Task: estimate the HISS result for a S dopant on an O site (5-fold site) in orthorhombic Sr2ZrO4 (Pbam, No. 55) (1 in 16).
Answer: theoretical largest eigenvalue gap in the neighborhood of the Fermi level 5.084 eV and theoretical E_gap (HOMO-LUMO) 5.084 eV

Q: What does WC give for the (11-20) surface of MgZn2P2 (P-3m1) (3.9 Å film)?
A: The ionisation energy is 5.1 eV.

Task: estimate the HSE03 result for the (100) surface plane of tetragonal BaNiRuGe2 (I-4m2, No. 119) (6.1 Å film) (remark: doubtful: it includes the strain energy of another functional's geometry).
Answer: surface energy per unit area 1.2 J m⁻²

Task: estimate the GGA-PBEsol result for Mg4Zr5 (I4/mmm).
Answer: enthalpy of formation 0.0 eV per atom

Task: estimate the HSE06 result for the (010) surface plane of orthorhombic Ca2VO4 (Pbam, No. 55) (9.2 Å film).
Answer: largest atomic spin magnetic moment 0.849 μ_B

Task: estimate the LDA result for a neutral missing Sn atom (site 2 of 2) in orthorhombic CaSn4Se5 (Immm, No. 71) (30-atom cell, from the pure elements).
Answer: defect formation enthalpy ΔHf 0.9 eV

Q: What does GGA-PBEsol give for the (001) surface plane of tetragonal Hf2TiO6 (P4_2/mnm, No. 136) (14.0 Å film)?
A: The electron affinity χ is 2.1 eV.

Task: estimate the GGA-PBEsol result for orthorhombic Zr6Sc2Si (Immm, No. 71).
Answer: enthalpy of formation -0.2 eV per atom

Task: estimate the r²SCAN result for a Sb dopant on an Al site in Ta2AlC MAX phase (P6_3/mmc, No. 194) (1 in 8).
Answer: density of states N(E) averaged over approximately EF ± 0.4 eV 0.357 states/eV per atom

Q: What does AM05 give for Ge substituting for B in LiCa4B3N6 (Im-3m) (1 in 6) (remark: doubtful)?
A: The theoretical largest eigenvalue gap in the neighborhood of the Fermi level is 0.837 eV.

Task: estimate the PET-MAD-S 1.6 (machine-learned potential) result for a Sb dopant on a Se site (site 1 of 2) in rhombohedral SnGe4Se2Te3 (R3m, No. 160) (1 in 8).
Answer: energy of substitution 0.8 eV

Q: What does MACE-MPA-0 (machine-learned potential) give for the (11-20) surface plane of rhombohedral Ba2CuZn (R3m, No. 160) (8.9 Å film)?
A: The surface energy per unit area is 0.4 J m⁻².

Task: estimate the r²SCAN result for the (100) surface plane of tetragonal ZrCoBC (P4/nmm, No. 129) (5.0 Å film).
Answer: work function 4.3 eV

Q: What does HISS give for a 2D form of monoclinic BiRhBr6 (C2, No. 5) (2 layers)?
A: The theoretical bandgap is 3.1 eV.

Task: estimate the WC result for the (110) surface of AuO (P21/c) (14.0 Å film).
Answer: work function 6.2 eV

Task: estimate the r2SCAN+rVV10 result for an Al dopant on a Si site in Fe-langasite Sr3Fe3Si2NbO14 (1 in 6) (remark: not the ground state; doubtful: it includes the strain energy of another functional's geometry).
Answer: energy of substitution 2.1 eV

Task: estimate the SevenNet-0 (machine-learned potential) result for tetragonal Zr2SiGeO8 (I-4m2, No. 119).
Answer: bulk elastic modulus 193 GPa

Task: estimate the r²SCAN result for Hg substituting for Cd in Mg3CdS4 (P-43m) (1 in 8).
Answer: theoretical largest eigenvalue gap in the neighborhood of the Fermi level 3.106 eV and theoretical E_gap (HOMO-LUMO) 3.106 eV

Task: estimate the BEEF-vdW result for the (110) surface of Ag3Cu7 (P4mm) (7.7 Å film) (remark: doubtful).
Answer: density of states N(E) averaged over approximately EF ± 0.2 eV 0.320 states/eV per atom

Q: What does GGA-PBEsol give for rhombohedral Rb2KAu3Bi2 (R-3m, No. 166)?
A: The theoretical largest eigenvalue gap in the neighborhood of the Fermi level is 0.908 eV and the theoretical E_gap (HOMO-LUMO) is 0.908 eV.

Task: estimate the PET-OMat-S+D3(BJ) (machine-learned potential) result for Hg substituting for In in LiZrPdIn (F-43m) (1 in 8).
Answer: energy of substitution 0.6 eV

Q: What does TASK give for Cr substituting for Li in LiLa2FeO6 (R-3) (1 in 4) (remark: not the ground state)?
A: The total spin moment per cell is 17 μ_B and the largest atomic spin magnetic moment is 3.468 μ_B.

Task: estimate the r²SCAN result for the (110) surface plane of tetragonal Sc5Ru4Rh (P4/mmm, No. 123) (4.5 Å film).
Answer: work function 3.6 eV

Q: What does HISS give for the (110) surface plane of orthorhombic BaZn2 (Imma, No. 74) (10.5 Å film)?
A: The work function is 2.7 eV.